Computed values

formula & system & functional & remark & result \\
\hline
free-standing Hf0.5Zr0.5O2 slab (parent phase: tetragonal P42/nmc, orientation: (101), cation layers: 5) & indexed on a 3.6 × 3.6 × 5.2 Å cell, Hf and Zr in alternate planes, with 1 × (3 O replaced by 2 N) on each face per 45 Å² cell & r²SCAN+rVV10 & not checked against measurements; it may have no barrier to the lower form; only metastable & change from the bulk in the spacing between cation layers 1 and 2 (counted from the face with the higher vacuum level) -0.4 %; change from the bulk in the spacing between cation layers 2 and 3 (counted from the face with the higher vacuum level) 1.8 %; change from the bulk in the spacing between cation layers 3 and 4 (counted from the face with the higher vacuum level) 1.2 %; change from the bulk in the spacing between cation layers 4 and 5 (counted from the face with the higher vacuum level) -1.0 % \\
free-standing (001) slab of polar orthorhombic (Pca21) HfO2 with 4 cation layers & polar direction c, 26 Å² surface cell with 1 H⁺ attached to the negative face and 1 OH⁻ to the positive face & r²SCAN+rVV10 & not checked against measurements & change from the bulk in the spacing between cation layers 1 and 2 (counted from the polarization's positive face) -4.2 %; change from the bulk in the spacing between cation layers 2 and 3 (counted from the polarization's positive face) 0.0 %; change from the bulk in the spacing between cation layers 3 and 4 (counted from the polarization's positive face) -1.7 % \\
slab model of the monoclinic ZrO2 (100) surface (P21/c, free-standing, 6 cation layers) & εxx = εyy = -3%, clean slab & r²SCAN+rVV10 & this method missed its lab check & change from the bulk in the spacing between cation layers 1 and 2 (counted from the surface, mean of both faces) -1.6 %; change from the bulk in the spacing between cation layers 2 and 3 (counted from the surface, mean of both faces) 0.4 %; change from the bulk in the spacing between cation layers 3 and 4 (counted from the surface, mean of both faces) -0.3 % \\